Simulation summary

| compound | case | functional | remark | dissociation energy at 0 K [eV] |
|---|---|---|---|---|
| the gas-phase dissociation Co(CO)2(NO)(CNMe)⁺ → Co(CO)2(CNMe)⁺ + NO | CNMe: methyl isocyanide | ωB97M-V//ωB97X-D3(BJ) | not checked against measurements; far from the other functionals; spin-contaminated | 0.76 |
| gas-phase dissociation SnH3(iPr)⁻ → SnH2(iPr) + H⁻ | - | ωB97M-V//ωB97X-D3(BJ) | not checked against measurements; the ion is at best metastable | 1.90 |
| gas-phase dissociation HfCp2(OH)2⁺ → HfCp2(OH)⁺ + OH | - | ωB97M-V//ωB97X-D3(BJ) | not checked against measurements | 2.54 |
| gas-phase dissociation SnF4(thf)⁻ (in loosely held pieces) → SnF3(thf)⁻ (as loosely held pieces) + F | thf: tetrahydrofuran | ωB97M-V//ωB97X-D3(BJ) | not checked against measurements | 2.78 |
| the gas-phase dissociation GeF2Cl⁺ → GeFCl⁺ + F | - | ωB97M-V//ωB97X-D3(BJ) | not checked against measurements | 4.28 |
| ScCl2⁻ + Br dissociation channel of isolated ScCl2Br⁻ | - | ωB97M-V//ωB97X-D3(BJ) | not checked against measurements | 4.77 |
| unimolecular decomposition of the free GeF(OH)2 cation to F + Ge(OH)2⁺ | - | ωB97M-V//ωB97X-D3(BJ) | not checked against measurements | 4.33 |
| gas-phase dissociation TaCl4(NEtMe)⁻ → TaCl3(NEtMe)⁻ + Cl | - | ωB97M-V//ωB97X-D3(BJ) | not checked against measurements; a ground state's spin is unsure; spin-contaminated | 4.69 |
| gas-phase dissociation AlH(NMe3)⁺ → Al(NMe3) + H⁺ | - | ωB97M-V//ωB97X-D3(BJ) | not checked against measurements | 10.40 |
| gas-phase dissociation SnMe2(OMe)⁺ → SnMe2⁺ + OCH3 | - | ωB97M-V//ωB97X-D3(BJ) | not checked against measurements | 3.33 |
| gas-phase dissociation Al(iPr)3⁺ → Al(iPr)2 + iPr⁺ | - | ωB97M-V//ωB97X-D3(BJ) | not checked against measurements | 2.66 |
| gas-phase dissociation GeMeBr⁻ → GeMe + Br⁻ | - | ωB97M-V//ωB97X-D3(BJ) | not checked against measurements | 1.36 |